adsorbate-free TiN(100) versus a-Si3N4 with coverages of 4.3 NH2 nm⁻² and 4.3 NH nm⁻², initial uptake of bis(ethylcyclopentadienyl)ruthenium after the inhibitor benzotriazole (100 Pa; a full layer wherever it stays), precursor gas at 10 Pa by transition-state theory on rev-vdW-DF2//r²SCAN+rVV10 (no better than guessing on published processes) (remark: this method missed its lab check on sticking probabilities; first steps on ideal surfaces, not a film's selectivity; one patch of a glass that a learned potential made; the slab has a lower form; this approach missed its lab check on selectivity; uptake on Si3N4 may be too low; uptake on TiN(100) may be too low) → log10(rate on TiN(100) / rate on Si3N4) at 150 °C 16.3, log10(rate on TiN(100) / rate on Si3N4) at 250 °C 13.3, log10(rate on TiN(100) / rate on Si3N4) at 350 °C 11.2